Simulation summary

| Crystal | Space group | Theory | Heat of formation [eV atom⁻¹] |
|---|---|---|---|
| tetragonal Ra2AmTaO6 | I4/m | r2SCAN | -3.20 |
| orthorhombic ThReB4 | Cmmm | r2SCAN | -0.58 |
| orthorhombic Ba2Ni2Ag | Immm | r2SCAN | 0.05 |
| monoclinic Sc6SnTe5 | C2/m | r2SCAN+rVV10 | -1.23 |
| rhombohedral Sr3LaNb3O12 | R3 | r2SCAN | -3.28 |
| monoclinic NaBa2LaS4 | P2/m | r2SCAN+rVV10 | -2.24 |
| tetragonal MgHgZn2Se4 | I-42m | r2SCAN+rVV10 | -0.82 |
| HfRuRh2B | P4/mmm | r2SCAN | -0.71 |
| orthorhombic Pt13Ag3 | Amm2 | r2SCAN | 0.01 |
| orthorhombic Sr2CaSi2 | Immm | r2SCAN | -0.45 |
| Sr8IrAu2 | C2/m | r2SCAN+rVV10 | -0.31 |
| orthorhombic ordered Ba0.5Ca0.5Ga | Cmcm | r2SCAN | -0.48 |
| monoclinic Na3MnZr2Se6 | C2/m | r2SCAN | -1.43 |
| tetragonal ScMg5 | P4/mmm | r2SCAN | -0.02 |
| orthorhombic Sr3SbP | Pnma | r2SCAN+rVV10 | -1.28 |
| orthorhombic Ca2PtO4 | Cmmm | r2SCAN | -2.21 |
| tetragonal La5PTe4 | I4/mmm | r2SCAN+rVV10 | -1.84 |
| rhombohedral CaTcF6 | R-3 | r2SCAN | -3.16 |
| cubic BaSr3Sb3 | P213 | r2SCAN+rVV10 | -1.23 |
| MgV2O2F6 | P1 | r2SCAN+U | -3.08 |
| tetragonal Mg4MnAu5 | P4/mmm | r2SCAN | -0.55 |
| rhombohedral FrGdSe2 | R-3m | r2SCAN+rVV10 | -1.97 |
| La4NTeSe2 | Cmcm | r2SCAN+rVV10 | -1.94 |
| GdCoTeO6 | P-31c | r2SCAN+U | -2.04 |